With HSE06 hybrid DFT, we obtain for a neutral vacant manganese site (11-fold site) in Mn7P4 (P-6m2, no. 187) (33-atom cell, P-rich) (remark: doubtful: it includes the strain energy of another functional's geometry) a defect formation energy of 0.84 eV. With HSE06 hybrid DFT, we obtain for alpha-neodymium metaborate a calculated widest gap near the Fermi level of 5.617 eV, a calculated gap between filled and empty levels of 5.617 eV and a largest spin moment on one atom of 2.822 μB.